With Meep, on r2SCAN, we obtain for ZrPd6Cu (space group #123) a wire-grid extinction ratio at 193 nm of 13.9 dB and a wire-grid transmittance at 193 nm of 26 %.
Calculations on Ca3SnF2 (space group Cmcm) with r2SCAN meta-GGA yield an energy of formation of -2.5 eV per atom.
Calculations on La2CdIn5 (space group I4/mmm) with r2SCAN+rVV10 yield a density of 7.60 g/cm³, an energy above competing phases of 23 meV/atom, a cohesive energy of 3.43 eV/atom and a states at Fermi level of 0.48 per eV per atom.
With r2SCAN meta-GGA, we obtain for CoNb3Se6 (space group #182) an energy of formation of -0.9 eV per atom.